DFT results

Ti₃O(202̄3) surface [P6₃/mmc, #194] | r²SCAN | surface energy: 2.16 J/m2
Ni2Al2Si [P-3m1], (02-21) surface, no spin | r²SCAN | surface energy: 1.75 J/m2
Nb₂S₃(0001) surface [P3̄1m, #162] | GGA-PBEsol | surface energy: 0.06 J/m2
Al₇In₅N₇(100) surface [Cm, #8] | r²SCAN | surface energy: 0.21 J/m2
CuReO4 [Pnma], (011) surface | r2SCAN+U+rVV10 | surface energy: 0.39 J/m2
AlY₂C(112̄0) surface [P6₃/mmc, #194] | r²SCAN (remark: perhaps lowered by a distortion) | surface energy: 0.68 J/m2
AcLaO₃(112̄0) surface [P3m1, #156] | r2SCAN+rVV10 | surface energy: 1.26 J/m2
L12 Al₃Sc(221) surface | r²SCAN | surface energy: 1.51 J/m2